DFT results

Sr2PdPtSn6 [Amm2] was studied in rMS-RPBEl, where its calculated electronic band gap equals 0.00 eV. monoclinic vanadium molybdenum telluride V2MoTe6 [C2/m, No. 12] was studied in BEEF-vdW, where its density of states N(E) averaged over approximately EF ± 0.4 eV equals 0.555 states/eV per atom.